V2Ga5 (P4/mbm) / DFT-r2SCAN / bulk modulus: 107 GPa